Simulation summary

According to PBEsol+DMFT, a (112̄0) slab of MoGeO₂ (space group R3̄m, #166) (d_slab = 4.2 Å) has a largest lasting moment of a d shell in the paramagnet of 0.815 μB, a largest instantaneous moment of a d shell of 1.696 μB and a mass enhancement of the quasiparticles of 1.967.

According to PBE0-1/3, a Ga_Al center (site 2 of 3) in InAl₃Te₄ (space group P6₃mc, #186) (substituted fraction x = 1/18) has a calculated widest gap near the Fermi level of 2.403 eV and a calculated gap between filled and empty levels of 2.403 eV.

According to r2SCAN, a neutral Hf vacancy (next to 12 Fe, 1 Hf and 3 Mo) in Hf3MoFe8 (space group Cm) (36-atom cell) (remark: doubtful) has a density of states within about 0.4 eV of the Fermi level of 0.680 states/eV per atom, a spin polarisation near the Fermi level of 14.27 %, a net spin moment of the cell of 46.96 μB and a largest spin moment on one atom of 2.548 μB.

At the HSE06+D3(BJ) level, WS₂ (space group Pmn2₁, #31) shows a calculated band gap of 0.0 eV. As measured, WS2 (P63/mmc) has a band gap of 1.32 eV (indirect, bulk).

At the HSE06+D3 level, TaNbCl₆Br₂ (space group C2, #5) shows a volume of 27 Å³/atom.

According to PET-MAD-S 1.6 (machine-learned potential), MoW₃Sb₆ (space group Cm, #8) has an energy of formation of 0.2 eV/atom.

At the r2SCAN level, a Cu_Pt (q = 0) center (11-fold site) in Pt₅CuP (space group P4/mmm, #123) (cell size N_atoms = 28) shows a density of states within about 0.4 eV of the Fermi level of 0.672 states/eV per atom.

At the r2SCAN level, a (001) slab of IrIn₂O₆ (space group P4₂/mnm, #136) (d_slab = 19.7 Å) shows a mean distance to the nearest neighbour of 1.961 Å, a distance between the film's outermost nuclei of 17.68 Å and a shortest distance between two atoms of 1.875 Å.

According to HSEsol, a two-dimensional (2D) nanosheet of TiS₂ has a calculated widest gap near the Fermi level of 0.644 eV and a calculated gap between filled and empty levels of 0.644 eV.

At the r2SCAN level, CaPtPdGa₅ (space group Imm2, #44) shows a volume of 18 Å³/atom.

According to SOGGA, the (100) surface of Hf2Te (space group C2/m) (22.6 Å film) (remark: doubtful: it includes the strain energy of another functional's geometry) has a surface energy of 1.0 J/m2.

According to PET-MAD-S 1.6 (machine-learned potential), a Hᵢ (q = 0) center in Ba₆AgN (space group R3̄, #148) (32-atom supercell, referenced to the pure elements) has a defect formation energy of -0.9 eV.

According to PBEsol, a N_O center (4-fold site) in Rb₂Li₂ThO₄ (space group C2/m, #12) (substituted fraction x = 1/16) has a substitution energy of 5.4 eV.

At the PBEsol level, NbNi3 (space group P63/mmc) shows a bulk modulus of 235 GPa.

At the mTASK level, a (100) slab of In₃Al₂P₄As (space group C2, #5) (d_slab = 9.1 Å) shows an ionization energy of 4.4 eV.

According to MACE-MPA-0 (machine-learned potential), MgCd2ZnTe4 (space group Cm) has a volume of 35 Å³/atom.